Calculated properties

r2SCAN+rVV10 with HSE06 band edges run on I4/mmm Sr₄As₂O(001) on top of Ia3̄ Mg₃P₂(110) finished: VBM of Sr₄As₂O relative to Mg₃P₂ = 0.92 eV, CBM of Sr₄As₂O relative to Mg₃P₂ = 0.43 eV
r2SCAN+rVV10 with HSE06 band edges run on Fd-3m Lu2Sn2O7(110) on Fm-3m PbS(110) finished: VBM of Lu₂Sn₂O₇ relative to PbS = -2.60 eV
r2SCAN+rVV10 with HSE06 band edges run on I-42d ZnSnP2(110) on P-4m2 InGaP2(112) [zincblende (110)], fit 3 (remark: not checked against measurements) finished: VBM of ZnSnP₂ relative to InGaP₂ = 0.03 eV, CBM of ZnSnP₂ relative to InGaP₂ = -0.03 eV
r2SCAN+rVV10 with HSE06 band edges run on Ibam SiS₂(100) on top of Pn3̄m SiC₂N₄(111) finished: VBM of SiS₂ relative to SiC₂N₄ = 0.60 eV, CBM of SiS₂ relative to SiC₂N₄ = -1.09 eV
r2SCAN+rVV10 with HSE06 band edges run on P4₁2₁2 SiO₂(101) on top of C2/c Ta₂O₅(100) finished: VBM of SiO₂ relative to Ta₂O₅ = -0.49 eV, CBM of SiO₂ relative to Ta₂O₅ = 2.37 eV [experiment: the interface of SiO2 with Ta2O5: conduction band offset 3.1 eV (in size, film)]
r2SCAN+rVV10 with HSE06 band edges run on R-3m Bi2GeTe4(0001) on Fm-3m CaF2(111) finished: VBM of Bi₂GeTe₄ relative to CaF₂ = 4.57 eV
r2SCAN+rVV10 run on I4̄2d ZnSnP₂(110) on top of F4̄3m InP(110) (remark: not checked against measurements) finished: VBM of ZnSnP₂ relative to InP = 0.09 eV, CBM of ZnSnP₂ relative to InP = 0.33 eV
r2SCAN+rVV10 with HSE06 band edges run on C2/m Lu₂Si₂O₇(110) on top of R3̄c IrF₃(112̄0) finished: VBM of Lu₂Si₂O₇ relative to IrF₃ = -1.85 eV, CBM of Lu₂Si₂O₇ relative to IrF₃ = 1.65 eV
r2SCAN+rVV10 run on I4̄2d CuAlS₂(101) on top of I4̄2d CuGaS₂(101), lattice match 3 (remark: this method missed its lab check) finished: VBM of CuAlS₂ relative to CuGaS₂ = -0.21 eV, CBM of CuAlS₂ relative to CuGaS₂ = 0.75 eV
r2SCAN+rVV10 with HSE06 band edges run on Pm-3m SrMnO3(100) on Fm-3m LuN(100) finished: VBM of SrMnO₃ relative to LuN = -0.97 eV, CBM of SrMnO₃ relative to LuN = -0.09 eV
r2SCAN+rVV10 with HSE06 band edges run on P6₃/mmc MoSe₂(0001) on top of F4̄3m ZnSe(110) finished: VBM of MoSe₂ relative to ZnSe = 0.88 eV, CBM of MoSe₂ relative to ZnSe = -0.06 eV
r2SCAN+rVV10 with HSE06 band edges run on P6₃/mmc BaAgP(101̄0) on top of F4̄3m CdTe(100) finished: VBM of BaAgP relative to CdTe = 1.15 eV, CBM of BaAgP relative to CdTe = 0.60 eV
r2SCAN+rVV10 with HSE06 band edges run on P2₁/c ZrO₂(111̄) on top of P2/c ScNbO₄(111̄) finished: VBM of ZrO₂ relative to ScNbO₄ = 0.44 eV, CBM of ZrO₂ relative to ScNbO₄ = 0.51 eV
r2SCAN+rVV10 run on P4̄m2 InGaSb₂(001) [zincblende (100)] on top of I4̄2d CuInTe₂(001), lattice match 3 (remark: not checked against measurements) finished: VBM of InGaSb₂ relative to CuInTe₂ = -0.10 eV, CBM of InGaSb₂ relative to CuInTe₂ = -0.53 eV
r2SCAN+rVV10 with HSE06 band edges run on Pnnm CaCl₂(100) on top of P3̄m1 Ag₂BaS₂(101̄1) finished: VBM of CaCl₂ relative to Ag₂BaS₂ = -3.34 eV, CBM of CaCl₂ relative to Ag₂BaS₂ = 1.72 eV
r2SCAN+rVV10 with HSE06 band edges run on F4̄3m AlP(110) on top of Pnma Sb₂S₃(100) finished: VBM of AlP relative to Sb₂S₃ = 0.12 eV, CBM of AlP relative to Sb₂S₃ = 0.60 eV
r2SCAN+rVV10 with HSE06 band edges run on Pmc2₁ AlGaN₂(100) [wurtzite (11-20)] on top of Cm ScAl₃N₄(010) [wurtzite (11-20)] finished: VBM of AlGaN₂ relative to ScAl₃N₄ = 0.26 eV, CBM of AlGaN₂ relative to ScAl₃N₄ = -0.39 eV
r2SCAN+rVV10 with HSE06 band edges run on Pnma GeS(001) on top of P4₂/mnm RuIn₃(101) finished: VBM of GeS relative to RuIn₃ = -0.73 eV, CBM of GeS relative to RuIn₃ = 0.40 eV
r2SCAN+rVV10 with HSE06 band edges run on Fm3̄m SrS(100) on top of P4₂/nmc HfO₂(100) finished: VBM of SrS relative to HfO₂ = 1.64 eV, CBM of SrS relative to HfO₂ = -1.24 eV
r2SCAN+rVV10 with HSE06 band edges run on C2/m MgMoO4(010) on R-3m KNdTe2(10-14) (remark: 4f levels left out) finished: VBM of MgMoO₄ relative to KNdTe₂ = -3.57 eV, CBM of MgMoO₄ relative to KNdTe₂ = -0.04 eV
r2SCAN+rVV10 with HSE06 band edges run on F-43m CuCl(110) on I-42d CuGaSe2(110) (remark: this method missed its lab check) finished: VBM of CuCl relative to CuGaSe₂ = -0.35 eV, CBM of CuCl relative to CuGaSe₂ = 0.65 eV
hybrid DFT (HSE06) run on I4̄2d CuInTe₂(001) on top of I4̄2d ZnSnSb₂(100), lattice match 2 (remark: not checked against measurements) finished: VBM of CuInTe₂ relative to ZnSnSb₂ = -0.07 eV, CBM of CuInTe₂ relative to ZnSnSb₂ = 0.41 eV
r2SCAN+rVV10 with HSE06 band edges run on P4̄m2 AlInP₂(112) [zincblende (110)] on top of F4̄3m YNiSb(110) finished: VBM of AlInP₂ relative to YNiSb = -0.91 eV, CBM of AlInP₂ relative to YNiSb = 0.88 eV
r2SCAN+rVV10 with HSE06 band edges run on Pca21 HfO2(100) on R-3m GeSb2Te4(0001) finished: VBM of HfO₂ relative to GeSb₂Te₄ = -3.25 eV